DFT results

rhombohedral lithium silicide (Li2Si) (R-3m, No. 166)
functional: DFT-r2SCAN
magnetic moment: 0.00 μB per atom

Mn5Fe5Si6 (Amm2)
functional: DFT-r2SCAN
maximum magnetic moment on an individual atom: 3.23 Bohr magnetons
magnetic polarization J: 1.48 T
magnitude of the spin polarisation of the Fermi-level density of states: 44.7 %
FM stabilisation energy against the most favourable competing order: 20 meV per magnetic atom

CaLaFeMoO6 (Pc)
functional: r2SCAN+U
mass per unit volume: 5.82 g/cm^3
formation energy with respect to competing phases: 17 meV/atom

tetragonal ditantalum silicide (Ta2Si) (I4/mcm, No. 140), (112)-oriented surface
functional: DFT-r2SCAN
electron work function: 4.08 eV

orthorhombic Na2O7Te2 (Imma, No. 74)
functional: diffusion Monte Carlo on cohesion (with LDA's fixed nodes)
DMC atomization energy per atom: 3.53 eV per atom

triclinic copper(II) hexafluorotitanate (CuTiF6) (P-1, No. 2)
functional: r2SCAN+U+rVV10
calculated Eg^dir: 2.87 eV

tetragonal Ag2CdSiTe4 (I-42m, No. 121)
functional: DFT-HSE06
formation enthalpy: -0.28 eV per atom

orthorhombic rubidium telluride (RbTe4) (Pbcm, No. 57)
functional: r2SCAN+rVV10
calculated bandgap energy: 0.51 eV

tetragonal Hf2Zr6Pd3Ag intermetallic (P4/mmm, No. 123)
functional: DFT-r2SCAN
average volume per atom: 20.2 Å³ per atom

triclinic magnesium vanadium oxide (MgV4O10) (P-1, No. 2)
functional: r2SCAN+U
bulk modulus K: 73 GPa

C14 Fe2Zr, (10-12)-oriented surface
functional: DFT-r2SCAN
E_surf: 2.47 J m⁻²

tetragonal copper gallium tin selenide (CuGaSnSe4) (I-4, No. 82)
functional: DFT-r2SCAN
bulk modulus K: 39 GPa

orthorhombic V6Mo5Rh intermetallic (Immm, No. 71)
functional: DFT-r2SCAN
magnetic moment: 0.00 μB per atom

orthorhombic strontium beryllium oxide (Sr2BeO3) (Cmce, No. 64)
functional: DFT-r2SCAN
formation enthalpy: -2.97 eV per atom

orthorhombic NbCrAl intermetallic (Amm2, No. 38)
functional: PBEsol+DMFT at 600 K with a fixed double counting, paramagnetic
charge gap of the paramagnetic DMFT solution: 0.0 eV
DMFT mass enhancement 1/Z: 1.60
γ_DMFT per f.u.: 8.4 mJ/(mol K²)
largest equal-time local moment along one axis in DMFT: 2.61 Bohr magnetons
largest screened local moment along one axis from paramagnetic DMFT: 1.70 Bohr magnetons

rhombohedral potassium copper arsenide (K3Cu3As2) (R-3m, No. 166)
functional: r2SCAN+rVV10
formation enthalpy: -0.38 eV per atom